Simulation summary

Task: estimate the DFT-HSE06 result for an O vacancy holding one H (charge 0; as H on metal; the missing O was bonded to 1 Ga and 2 Zn; nearest metals Zn at 1.4 Å, Zn at 2.0 Å, Ga at 2.6 Å, Ga at 3.2 Å and Zn at 3.5 Å) in amorphous oxide of Ga and Zn in the atomic ratio 1:2 (remark: not checked against measurements; a learned potential made the glass).
Answer: energy relative to the average of the states with one more and one fewer electron (positive means this form is never stable) 0.63 eV

Q: What does DFT-HSE06 give for an O vacancy (charge +1; the missing O was bonded to 2 Ga and 1 Zn; nearest metals Ga at 1.9 Å, Zn at 2.0 Å, Ga at 2.2 Å, Ga at 3.7 Å and Zn at 3.9 Å) in a-In–Ga–Zn–O with cation ratio In:Ga:Zn = 1:3:2 (remark: not checked against measurements; a learned potential made the glass)?
A: The energy relative to the average of the states with one more and one fewer electron (positive means this form is never stable) is 1.29 eV.

Q: What does DFT-HSE06 give for an O vacancy holding one H (charge 0; as H on metal; the missing O was bonded to 3 In and 1 Ga; nearest metals Ga at 1.9 Å, In at 2.3 Å, In at 2.5 Å, In at 2.8 Å and In at 2.9 Å) in low-density non-crystalline InGaZnO$_4$ (mass density 5.53 g/cm³) (remark: not checked against measurements; a learned potential made the glass)?
A: The energy relative to the average of the states with one more and one fewer electron (positive means this form is never stable) is 1.13 eV.

Q: What does DFT-HSE06 give for an O vacancy (charge +1; the missing O was bonded to 1 In and 3 Zn; nearest metals Zn at 1.9 Å, In at 1.9 Å, Zn at 2.3 Å, Zn at 2.5 Å and Zn at 3.5 Å) in amorphous In-Ga-Zn oxide (In:Ga:Zn = 1:1:2) (remark: not checked against measurements; a learned potential made the glass)?
A: The energy relative to the average of the states with one more and one fewer electron (positive means this form is never stable) is 0.46 eV.

Q: What does DFT-HSE06 give for an O vacancy (charge +1; the missing O was bonded to 3 In; nearest metals In at 1.5 Å, In at 1.9 Å, In at 3.4 Å, Zn at 3.5 Å and In at 3.5 Å) in amorphous oxide of In and Zn in the atomic ratio 2:1 (remark: not checked against measurements; a learned potential made the glass; it may ionize in a larger cell)?
A: The energy relative to the average of the states with one more and one fewer electron (positive means this form is never stable) is 0.15 eV.

Task: estimate the DFT-HSE06 result for an O vacancy holding one H (charge 0; as H on metal; the missing O was bonded to 2 In and 2 Zn; nearest metals In at 2.0 Å, Zn at 2.1 Å, In at 2.2 Å, Zn at 2.3 Å and Zn at 3.0 Å) in amorphous oxide of In and Zn in the atomic ratio 1:1 (remark: not checked against measurements; a learned potential made the glass; it may ionize in a larger cell).
Answer: energy relative to the average of the states with one more and one fewer electron (positive means this form is never stable) 1.20 eV

Task: estimate the DFT-HSE06 result for an O vacancy (charge +1; the missing O was bonded to 3 Ga; nearest metals Ga at 1.7 Å, Ga at 1.8 Å, Ga at 2.3 Å, Ga at 2.7 Å and Ga at 3.4 Å) in amorphous oxide of In and Ga in the atomic ratio 1:5 (remark: not checked against measurements; a learned potential made the glass; the structure isn't a minimum in HSE06).
Answer: energy relative to the average of the states with one more and one fewer electron (positive means this form is never stable) 1.45 eV

Task: estimate the DFT-HSE06 result for an O vacancy holding one H (charge 0; as H on metal; the missing O was bonded to 3 Ga; nearest metals Ga at 1.7 Å, Ga at 1.8 Å, Ga at 1.9 Å, Ga at 3.3 Å and Ga at 3.3 Å) in Ga$_2$O$_3$ with an amorphous structure (remark: not checked against measurements; a learned potential made the glass).
Answer: energy relative to the average of the states with one more and one fewer electron (positive means this form is never stable) 0.82 eV